Simulation summary

surface reaction CH3CH2I_ads → CH2CH2I_ads + H_ads on Ru(0001) with 9.8 × 10¹⁴ cm⁻² of preadsorbed CO, periodic surface cell of 1.02 square nanometres
functional: optB88-vdW//rev-vdW-DF2
remark: the same calculation in rev-vdW-DF2 missed its lab check on clean surfaces' barriers; only an estimate, as no saddle converged; further bonds break past the saddle
intrinsic activation energy of the surface step, from the adsorbed reactant: 1.29 eV

polar orthorhombic (Pca21) Hf0.5Zr0.5O2 with Ba on 3.12% of the cation sites and compensating vacancies on 1.56% of the O sites, clamped to the polar phase's (111) plane at -2% biaxial strain, in its own lowest orientation, one quasi-random Zr16Hf15BaO63 cell
functional: r²SCAN
remark: not checked against measurements
short lattice constant of the pseudocubic cell: 5.021 Å
intermediate-length cell edge in the pseudocubic setting: 5.070 Å
longest pseudocubic lattice parameter: 5.239 Å

bare hexagonal La2O3(0001), C atom (bonded to O and 2 C, and to O of the surface) of intact adsorbed hexafluoroacetylacetone (enol), coverage 0.83 per nm²
functional: r2SCAN on r2SCAN+rVV10 geometries
remark: a little less sure, as it converged slowly
Bader charge on C in the core-hole state, including the charge of the hole: -0.01 e
gain in QTAIM electron population of the adsorbate due to the core hole (exaggerates the charge transfer): 0.65

an N vacancy near the interface of SiO2 on GaN(1-100), 1.8 Å into the GaN from interface 2, at a site bonded to 4 Ga
functional: HISS
remark: one site in one model; shallow levels aren't counted; the defect moves or rebonds away from this site; a charge may be bound only by the small cell
stable charge state at the VBM of GaN: 3 e

Ni2Si in Pnma, Ge migration by the vacancy mechanism, on Ni's site, paired with a vacancy of Ni, axes b < a < c
functional: PBEsol on r2SCAN geometries
remark: not checked against measurements
Eb(solute–vacancy), with Eb > 0 for attraction: 0.30 eV

free-standing (-111) slab of monoclinic (P21/c) ZrO2 with 6 cation layers, unpassivated, 44 Å² cell containing 2 Sc_Zr and 1 oxygen vacancy, dopants in the first cation layer at the surface
functional: r2SCAN on r2SCAN+rVV10 geometries
remark: the same calculation in r2SCAN+rVV10 missed its lab check
energy of segregation from the centre of the film (negative if favourable): -0.592 eV per Sc

beta-Si3N4 in P63/m, B on Si's site next to Hf on Si's site, charge 0, spin 1/2, about Cs symmetry, nucleus: N with 3 Si at 1.75 to 1.76 Å, 2.82 Å from the atom with the most spin, mean of 2 alike
functional: HSE
p-orbital spin population in the atom's PAW sphere: 0.058 electrons

the gas-phase addition MoO2(acac)2 + BH3 → MoH(O)(BH2O)(acac)2, acac: acetylacetonate
functional: PBE0-D3(BJ)//ωB97X-D3(BJ)
remark: not checked against measurements
singlet TS enthalpy at 298 K with respect to the isolated reactants (step 2 of 2): -45.2 kJ mol⁻¹

hydroxylated α-cristobalite SiO2(101) (single silanols, 4.9 OH/nm²), Ta atom (in a molecule with no bond to the surface; bonded to 5 N) of intact adsorbed Ta(NMe2)5, areal coverage of 0.61 per square nanometer
functional: PBEsol ΔSCF on r2SCAN+rVV10 geometries
remark: its lab check passed, but had no case like this; its calibration, in a metal, may not carry over; at best metastable, as a reacted form is lower; less sure for a transition metal in a compound
binding energy Eb of the tantalum 4f7/2 level with respect to the vacuum level of the surface without adsorbates (calibrated to one measured line): 28.91 eV

alpha-alumina, La_Al-O_i associate, spin-1/2 center with charge +1 and roughly C1 symmetry
functional: DD-PBE0 on HSE06 geometries
total aluminum spin population: 0.00 electrons
total lanthanum spin population: 0.00 electrons
total oxygen spin population: 1.00 electrons

initially bare 4H-SiC(11-20), after adsorbing 14.9 H per nm², removal of one surface atom as SiH4(g), 1.07 nm² cell
functional: r2SCAN+rVV10
remark: not checked against measurements; an upper bound
energy required for removal at the least strongly held site found, any ligands being taken from the surface: 7.78 eV

a shorted capacitor of polar (Pca21) Hf0.5Zr0.5O2 (111) between Ir(111) electrodes, 6 cation planes thick, ordered alloy, fcc Ir strained to fit the film, abrupt single-domain model, polarization counted from cubic fluorite, with 1/2 N added for each outermost cation at its top interface, at the top electrode
functional: LDA on r2SCAN+rVV10 geometries
remark: the same calculation in r2SCAN+rVV10 missed its lab check; includes any change in the interface's bonding
n-type Schottky barrier for P away from the electrode relative to P toward it: 0.47 eV

reduction [TiF3(OH)2]⁻ + H2O + H⁺ + e⁻ = [TiF3(OH)(H2O)2]⁻ in aqueous solution
functional: ωB97M-V/SMD//B3LYP-D4 with no outer waters
remark: this method missed its lab check; the method's mean absolute error on like measurements is 0.49 V
standard-state reduction potential referenced to SHE: -0.38 V

protonolysis reaction Ti(CH3)Cl3 + (CH3)3CNH2 → Ti((CH3)3CNH)Cl3 + CH4 in the gas phase
functional: transition-state theory with Eckart tunneling on PBE0-D3(BJ)//ωB97X-D3(BJ)
remark: the same calculation in ωB97M-V missed its lab check on rates
log₁₀ of the rate coefficient in cm³ molecule⁻¹ s⁻¹ at 100 °C in the high-pressure limit: -22.4
log₁₀ of the rate coefficient in cm³ molecule⁻¹ s⁻¹ at 200 °C in the high-pressure limit: -21.2
log₁₀ of the rate coefficient in cm³ molecule⁻¹ s⁻¹ at 300 °C in the high-pressure limit: -20.3
log₁₀ of the rate coefficient in cm³ molecule⁻¹ s⁻¹ at 400 °C in the high-pressure limit: -19.6

SiH2I adsorbed on Si-terminated Mo3Si(110) precovered with 3.7 N(CH3)2 per nm², 1.35 nm² cell
functional: RPBE//rev-vdW-DF2
remark: the same calculation in rev-vdW-DF2 missed its lab check on clean surfaces; an adsorbed state may be short-lived; the search may have missed a lower arrangement of the layer
ΔΔE_ads vs. clean surface (positive = weaker binding): 0.43 eV

tungsten in Im-3m, random substitution of tungsten by molybdenum, defect-to-lattice-site ratio 12.0:100
functional: GGA-PBEsol
rms displacement u_rms of atoms from their lattice sites: 0.00 Å
maximum principal strain across cells, referenced to the volume-matched perfect crystal, with an uncertainty of up to 2 percentage points: 0.1 %

normal spinel magnesium aluminate, Ni_i defect
functional: HSE
nearest-neighbour Ni–O distance, charge state +3: 1.85 Å
nearest-neighbour Ni–O distance, charge state +2: 1.92 Å
nearest-neighbour Ni–O distance, charge state +1: 1.85 Å
nearest-neighbour Ni–O distance, charge state 0: 1.82 Å
nearest-neighbour Ni–O distance, charge state -2: 1.96 Å

aluminum nitride, C_N-Mg_Al associate, charge +1, spin 1/2, about C1 symmetry, nucleus: Al with 4 N at 1.87 to 1.99 Å, 3.0 Å from the atom with the most spin
functional: HSE
remark: this charge is never the stable one
e²qQ/h of ²⁷Al: 9.21 MHz
electric field gradient asymmetry parameter: 0.51
atomic spin population (Voronoi partitioning): 0.011 electrons
net s-electron spin within the atom's projector augmented-wave sphere: 0.003 electrons
p-orbital spin population in the atom's PAW sphere: 0.005 electrons
d contribution to the site's PAW-sphere spin magnetisation: 0.001 electrons

amorphous-phase As2Se3, one H2O molecule, diffusion bottleneck in a single cell, its center 2.43 Å from the closest atom of the guest-free glass, closest contact d(H–Se) = 2.66 Å
functional: PBE0-D3(BJ) on r2SCAN+rVV10 geometries
remark: not checked against measurements; a learned potential made the glass; a lower path may be missing
overall permeation barrier along the optimal minimum-energy path (MEP) through the glass, referenced to the isolated gas species: 0.09 eV
activation energy for diffusion, from the most stable site to the top of the easiest path through the glass: 0.70 eV

SnF4(001), reaction Sn* + 4 F* + 4 SiI4(g) → Sn vacancy + SnI4(g) + 4 SiFI3(g) at a top Sn atom (originally bonded to 6 F), 1.65 nm² cell
functional: rev-vdW-DF2//r2SCAN+rVV10
remark: r2SCAN+rVV10 missed its lab check on which materials etch
overall reaction energy, normalized per atom removed: -1.28 eV

InGaZnO4 with an amorphous structure, Zn atom (neighbours O at 2.08, 2.13, 2.15 and 2.15 Å; H at 1.58 Å; nearest metal Zn at 2.73 Å; 1.58 Å from the defect) at an O vacancy with one H 2.7 Å away (charge -1; as H on metal; the missing O was bonded to 1 In and 3 Zn; the metals nearest to the vacant site are In at 1.4 Å, Zn at 2.2 Å, Zn at 2.4 Å, Zn at 3.0 Å and In at 3.2 Å)
functional: r²SCAN
remark: not checked against measurements; a learned potential made the glass; metals trap two of the electrons, and in HSE06 such forms are almost never as stable as charge +1; includes a lasting rearrangement of the glass; without the cell's charged background, about 0.2 eV higher per unit of positive charge; with the core hole its sign may differ
ΔEB(Zn 1s, initial state) with respect to the pristine-film Zn average: 0.65 eV
Zn 1s binding energy shift without final-state effects, relative to the same atom in the absence of the defect: 0.37 eV

diamond cubic Si in Fd-3m, Au on Si's site next to interstitial H, in its lowest form at each charge
functional: HSE
remark: the spin is unsure
defect level E(0/-1) − Ev, hydrostatic strain with ΔV/V₀ = -1.5%: 0.621 eV
defect level E(0/-1) − Ev, hydrostatic strain with ΔV/V₀ = +1.5%: 0.651 eV
thermodynamic transition level 0/-1 above the valence band edge for -2% biaxial strain on (001), in the most stable defect orientation: 0.515 eV
thermodynamic transition level 0/-1 above the valence band edge for +2% biaxial strain on (001), in the most stable defect orientation: 0.539 eV
defect level E(0/-1) − Ev in the most stable orientation, uniaxially stressed along [110] to -1% strain: 0.538 eV
defect level E(0/-1) − Ev in the most stable orientation, uniaxially stressed along [110] to +1% strain: 0.608 eV

perovskite BaZrO3 with 1 substitutional Zr_Ba and 1 V_Ba in 8 formula units, lowest-energy ordering among those sampled, stress-free, SG Pmm2, pseudocubic lattice parameters a ≤ b ≤ c, single domain at 0 K under clamped (fixed-strain) conditions
functional: GGA-PBEsol
remark: the same calculation in r2SCAN+rVV10 missed its lab check; the cell is polar, so this may be a frozen ferroelectric's response
average static permittivity ⟨εs⟩: 35.2
static k-value in the a direction: 31.5
static dielectric tensor component εbb: 37.5
static dielectric tensor component εcc: 36.6

gaseous Ni(OH)2, name: dihydroxonickel
functional: binary-encounter-Bethe (BEB) theory on G0W0 levels//ωB97X-D3(BJ)
remark: not checked against measurements
peak electron-impact total ionization cross section (TICS): 7.74 Å²
peak position of the electron-impact ionization cross section: 105 eV